Calculated properties

ZrGaAl [P4/nmm] | MACE-MPA-0 (machine-learned potential) | shear modulus (Hill average) 63.10 GPa | Young's modulus (Hill average) 157.9 GPa | elastic constant C11 196.2 GPa | elastic constant C12 99.94 GPa | elastic constant C13 39.89 GPa | elastic constant C33 206.4 GPa
tetragonal VTa2W3 [P4/mmm] | PET-MAD-S 1.6 (machine-learned potential) | shear modulus (Hill average) 67.41 GPa | Young's modulus (Hill average) 181.8 GPa | elastic constant C11 288.1 GPa | elastic constant C12 158.3 GPa | elastic constant C13 157.2 GPa | elastic constant C33 280.0 GPa
tetragonal ZnHg2Te3 [I-4m2] | Stillinger-Weber (force field) | shear modulus (Hill average) 15.85 GPa | Young's modulus (Hill average) 42.62 GPa | elastic constant C11 72.33 GPa | elastic constant C12 29.73 GPa | elastic constant C13 36.44 GPa | elastic constant C33 61.08 GPa
orthorhombic BaAu2PbTe4 [I222] | PET-MAD-S 1.6 (machine-learned potential) | shear modulus (Hill average) 8.97 GPa | Young's modulus (Hill average) 24.15 GPa | Poisson's ratio (Hill average) 0.346 | longitudinal speed of sound in a polycrystal 2.264 km/s | transverse speed of sound in a polycrystal 1.100 km/s | elastic Debye temperature 112.5 K
trigonal B3PAsSb [P3m1] | PET-OMAD-S (machine-learned potential) | shear modulus (Hill average) 96.46 GPa | Young's modulus (Hill average) 231.9 GPa | elastic constant C11 267.9 GPa | elastic constant C12 65.70 GPa | elastic constant C13 50.92 GPa | elastic constant C33 297.3 GPa
In7As2Sb5 [R3m] | GGA-PBEsol | shear modulus (Hill average) 21.07 GPa | Young's modulus (Hill average) 54.75 GPa | elastic constant C11 77.05 GPa | elastic constant C12 32.12 GPa | elastic constant C13 26.68 GPa | elastic constant C33 83.96 GPa
Ti6Nb4CoPd [I4/mmm] | MACE-MPA-0 (machine-learned potential) | shear modulus (Hill average) 19.82 GPa | Young's modulus (Hill average) 56.73 GPa | highest zone-centre vibration of the computed cell 238.4 cm⁻¹ | energy of mixing from Ti3Nb2Pd and Ti3Nb2Co in the P4/mmm structure 17.31 meV/atom | Poisson's ratio (Hill average) 0.431 | longitudinal speed of sound in a polycrystal 4.882 km/s
monoclinic Na2H2S [C2/c] | PET-MAD-S 1.6 (machine-learned potential) | shear modulus (Hill average) 13.15 GPa | Young's modulus (Hill average) 34.22 GPa | Poisson's ratio (Hill average) 0.302 | longitudinal speed of sound in a polycrystal 5.029 km/s | transverse speed of sound in a polycrystal 2.681 km/s | elastic Debye temperature 365.4 K